[r2SCAN+rVV10] Pd₅Ge (#12), (023) facet: electron work function = 5.07 eV
[DFT (r2SCAN)] YMn2O6 (P-31m), (10-10) surface: electron work function = 6.93 eV
[DFT (r2SCAN)] Hf₂NbAl (#63), (111) facet: electron work function = 3.68 eV
[DFT (r2SCAN)] Y₂Se (#166), (0001) facet: electron work function = 3.33 eV